Compound, Space group, Theory, Volume [Å3/atom]
RhZnGa, "Pmmm, #47", r2SCAN meta-GGA, 16.7
AgMgNiF6, "C2/c, #15", r2SCAN+U, 12.3
ScHf3Zr6, "C2/m, #12", r2SCAN meta-GGA, 23.1
La2Mg4PtCu, "Amm2, #38", r2SCAN meta-GGA, 23.4